Simulation summary

Crystal	Symmetry	Functional	Bulk modulus [GPa]
BaSr3AsSe2I	Pm	PET-OMat-S+D3(BJ) (machine-learned potential)	37
Cu$_{4}$Zn$_{2}$Si$_{2}$Se$_{7}$S	Pm	DFT (PBEsol)	75